Simulation summary

optB88-vdW//rev-vdW-DF2 run on Mo(PhEt)2 adsorbed on Mo(110) precovered with 4.6 NH per nm², 1.75 nm² cell, PhEt: ethylbenzene (remark: the same calculation in rev-vdW-DF2 missed its lab check on clean surfaces) finished: adsorption energy E_ads (negative = bound) = -1.12 eV, change in adsorption energy relative to the clean surface (positive = weaker binding) = 0.99 eV
transition-state theory on r2SCAN+rVV10 run on bare Ru(0001) surface, reaction MoO2Cl2 → MoO2Cl2* (between the inhibitors) at a full inhibitor layer of (dimethylamino)trimethylsilane (bound by SiMe3(NMe2) → SiC5H14N* + ½ H2; 1.9 per nm²), lateral cell area 1.57 nm², under 10 Pa of gas (remark: not checked against measurements; a lower path may exist; from a constrained structure, not a true saddle; the inhibitors move aside, over an unknown barrier; the top may be a constrained point on the way into the layer; with estimated vibrations) finished: log10 A (s⁻¹), reaction from the adsorbed state, 400 °C = 13.1, base-10 logarithm of the unimolecular rate constant from the adsorbed state in s⁻¹ at 400 °C = 8.3
transition-state theory on HSE06-D3(BJ)//r2SCAN+rVV10 with a CCSD(T) cluster correction run on (101) surface of α-cristobalite SiO2 with 4.9 fluorine atoms per square nanometer, etch step (*O)3SiF + CF4(g) → (*O)2SiF2 + *OCF3 (CF4 breaking the Si-O back bond), 1.63 nm² surface cell (remark: r2SCAN+rVV10 missed its lab check on barriers) finished: log10 of the rate of passage through the TS in s⁻¹ per free site from the gas-phase reactant at 1 Torr and 25 °C = -60.9, log10 of the rate of passage through the TS in s⁻¹ per free site from the gas-phase reactant at 1 Torr and 250 °C = -33.7, log10 of the rate of passage through the TS in s⁻¹ per free site from the gas-phase reactant at 1 Torr and 600 °C = -19.1, base-10 logarithm of the first-order rate constant in s⁻¹ for reaction of the adsorbed reactant at 25 °C = -53.0, base-10 logarithm of the first-order rate constant in s⁻¹ for reaction of the adsorbed reactant at 250 °C = -25.2
HSE06 run on the Σ25 (430)[001] symmetric tilt grain boundary in diamond-cubic C (remark: not checked against measurements) finished: grain boundary formation energy = 3.870 J/m2